[PBEsol+U] PbPoMnO6 (P312): largest on-site spin moment = 2.972 Bohr magnetons
[BEEF-vdW] SrFeO6I (P312) (remark: not the ground state): largest on-site spin moment = 3.985 Bohr magnetons